r2SCAN+rVV10 predicts that Cu2CaSiS4 [I-42m, no. 121] has a crystallographic density Dx of 3.49 g cm⁻³, a decomposition energy (negative if stable) of 44 meV/atom and a cohesive energy of 4.45 eV/atom.